Calculated properties

solid Ru(C5Me5)2, molecular crystal, space group Cmce, 2 formula units per primitive cell, hypothetical packing copied from the Fe analogue
functional: rev-vdW-DF2
remark: this method missed its lab check on differences between like compounds; probably too high, as the crystal has no thermal expansion or disorder
sublimation entropy at 298 K and 1 bar: 211 J/(mol K)

solid Hf(C5H5)2(CH3Se)2 (CH3Se has SMILES C[Se-]), molecular P41212 phase with a 4-formula-unit primitive cell
functional: rev-vdW-DF2
remark: this method missed its lab check on differences between like compounds; probably too high, as the crystal has no thermal expansion or disorder
sublimation entropy at 298 K and 1 bar: 208 J/(mol K)

solid C8H20Sb2 (SMILES C[CH2][Sb]([CH2]C)[Sb]([CH2]C)[CH2]C), 2 formula units per primitive cell of the P1̄ molecular crystal
functional: rev-vdW-DF2
remark: this method missed its lab check on differences between like compounds; probably too high, as the crystal has no thermal expansion or disorder; the crystal's bond lengths may be wrong, to judge by measurements
sublimation entropy at 298 K and 1 bar: 232 J/(mol K)

solid Ni(C6H14PSe2)2 (C6H14PSe2 has SMILES CC(C)P(=[Se])([Se-])C(C)C), 2 formula units per primitive cell of the P21/c molecular crystal
functional: rev-vdW-DF2
remark: this method missed its lab check on differences between like compounds; probably too high, as the crystal has no thermal expansion or disorder; a very soft mode may overstate the entropy and pressure
sublimation entropy at 298 K and 1 bar: 271 J/(mol K)

solid SnBr4, molecular crystal, space group P21/c, 4 formula units per primitive cell
functional: rev-vdW-DF2
remark: this method missed its lab check on differences between like compounds; probably too high, as the crystal has no thermal expansion or disorder
sublimation entropy at 298 K and 1 bar: 160 J/(mol K)

solid Si4O4Cl8 (SMILES Cl[Si]1(Cl)O[Si](Cl)(Cl)O[Si](Cl)(Cl)O[Si](Cl)(Cl)O1), molecular crystal in the P1̄ structure, primitive cell of 1 formula unit
functional: rev-vdW-DF2
remark: this method missed its lab check on differences between like compounds; probably too high, as the crystal has no thermal expansion or disorder; a very soft mode may overstate the entropy and pressure
sublimation entropy at 298 K and 1 bar: 249 J/(mol K)

sublimation 1/2 Al2(OSiMe3)2Cl4(s) → AlC3Cl2H9OSi(g), 2 formula units per primitive cell of the P21/c molecular crystal
functional: rev-vdW-DF2
remark: this method missed its lab check on differences between like compounds; probably too high, as the crystal has no thermal expansion or disorder
sublimation entropy at 298 K and 1 bar: 236 J/(mol K)

solid Al(iPr-guan)3, P1̄ molecular solid, 2 f.u. in each primitive cell, hypothetical packing borrowed from the analogous indium compound
functional: rev-vdW-DF2
remark: this method missed its lab check on differences between like compounds; probably too high, as the crystal has no thermal expansion or disorder
sublimation entropy at 298 K and 1 bar: 234 J/(mol K)

the sublimation 1/2 Rh2(C11H19N2)4(s) → RhC22H38N4(g) (C11H19N2 has SMILES CC(C)(C)c1cc(C(C)(C)C)[n-]n1), molecular crystal, space group C2/c, 2 formula units per primitive cell
functional: rev-vdW-DF2
remark: this method missed its lab check on differences between like compounds; probably too high, as the crystal has no thermal expansion or disorder
sublimation entropy at 298 K and 1 bar: 325 J/(mol K)

process 2 BiI₃(cr) → Bi₂I₆(g), structure: layered, space group: R3̄, formula units per primitive cell: 2
functional: rev-vdW-DF2
remark: this method missed its lab check on differences between like compounds; probably too high, as the crystal has no thermal expansion or disorder
sublimation entropy at 298 K and 1 bar: 249 J/(mol K)

Mo₂Cl₁₀(s) → Mo₂Cl₁₀(g), 3 formula units per primitive cell of the C2/m molecular crystal
functional: rev-vdW-DF2
remark: this method missed its lab check on differences between like compounds; probably too high, as the crystal has no thermal expansion or disorder; the crystal's vibrations may need more k-points; the crystal's electronic state is unsure
sublimation entropy at 298 K and 1 bar: 210 J/(mol K)

solid C2H4Cl6Si2 (SMILES Cl[Si](Cl)(Cl)CC[Si](Cl)(Cl)Cl), 2 formula units per primitive cell of the P21/c molecular crystal
functional: rev-vdW-DF2
remark: this method missed its lab check on differences between like compounds; probably too high, as the crystal has no thermal expansion or disorder
sublimation entropy at 298 K and 1 bar: 205 J/(mol K)